Computed values

| Crystal | Space group | System | Method | Result |
|---|---|---|---|---|
| TiNiSi2 | P4/mmm, tetragonal | under biaxial strain of -0.75% in the (110) plane | PBEsol | lattice constant a 3.768 Å; lattice constant c 3.471 Å; density 5.485 g/cm³; mean distance to the nearest neighbour 2.561 Å; shortest distance from Si to its first shell of neighbours 2.561 Å; longest distance from Si to its first shell of neighbours 2.682 Å |
| ReMoO6 | Cmmm, orthorhombic | under biaxial strain of -0.75% in the (100) plane | PBE | lattice constant a 7.412 Å; lattice constant b 12.72 Å; lattice constant c 7.533 Å; density 5.303 g/cm³; mean distance to the nearest neighbour 1.880 Å; shortest distance from Mo to its first shell of neighbours 1.893 Å |
| Mn3Co3GaGe | P4mm | +2% uniaxial strain along [001] | PBEsol | lattice constant a 3.779 Å; lattice constant c 6.409 Å; density 8.782 g/cm³; mean distance to the nearest neighbour 2.439 Å; shortest distance from Co to its first shell of neighbours 2.418 Å; longest distance from Co to its first shell of neighbours 2.674 Å |
| WRuO4 | Cmmm | - | PBE | lattice constant a 6.817 Å; lattice constant b 6.909 Å; lattice constant c 2.830 Å; density 8.692 g/cm³; mean distance to the nearest neighbour 1.977 Å; shortest distance from O to its first shell of neighbours 1.939 Å |
| PbZrO2Se | P4mm | - | PBE | lattice constant a 4.035 Å; lattice constant c 6.159 Å; density 6.780 g/cm³; mean distance to the nearest neighbour 2.305 Å; shortest distance from Se to its first shell of neighbours 2.607 Å; longest distance from Se to its first shell of neighbours 2.607 Å |
| PdNi3Ge4 | Pm, monoclinic | external pressure of 10 GPa | PBEsol | lattice constant a 5.340 Å; lattice constant b 3.400 Å; lattice constant c 5.743 Å; density 9.127 g/cm³; mean distance to the nearest neighbour 2.329 Å; shortest distance from Ni to its first shell of neighbours 2.265 Å |
| LaPdFeGe2 | F222, orthorhombic | under biaxial strain of -2.4% in the (001) plane | PBEsol | lattice constant a 5.837 Å; lattice constant b 5.854 Å; lattice constant c 10.45 Å; density 8.302 g/cm³; mean distance to the nearest neighbour 2.594 Å; shortest distance from Ge to its first shell of neighbours 2.443 Å |
| Ti2VS4Se2 | P3m1 | - | PBE+D3(BJ) | lattice constant a 3.347 Å; lattice constant c 16.95 Å; density 4.371 g/cm³; mean distance to the nearest neighbour 2.416 Å; shortest distance from V to its first shell of neighbours 2.375 Å; longest distance from V to its first shell of neighbours 2.377 Å |
| Sr2AlBiO6 | Fm-3m, cubic | external pressure of 9 GPa | r²SCAN | lattice constant a 7.819 Å; density 7.048 g/cm³; mean distance to the nearest neighbour 2.066 Å; shortest distance from Al to its first shell of neighbours 1.870 Å; longest distance from Al to its first shell of neighbours 1.870 Å; change in volume -5.016 % |
| Sr2ZnMoO6 | Fm-3m, cubic | external pressure of 2 GPa | PBEsol | lattice constant a 7.865 Å; density 5.905 g/cm³; mean distance to the nearest neighbour 2.089 Å; mean distance from the Zn site to its 6 nearest neighbours 2.033 Å |
| Pb4SnS4Se | R3m, rhombohedral | under biaxial strain of -1.6% in the (11-20) plane | PBE | lattice constant a 4.217 Å; lattice constant c 51.29 Å; density 7.182 g/cm³; mean distance to the nearest neighbour 2.944 Å; shortest distance from Se to its first shell of neighbours 3.039 Å; longest distance from Se to its first shell of neighbours 3.075 Å |
| CoAl2 | P-3m1, trigonal | - | PBE | lattice constant a 2.785 Å; lattice constant c 6.116 Å; density 4.565 g/cm³; mean distance to the nearest neighbour 2.456 Å |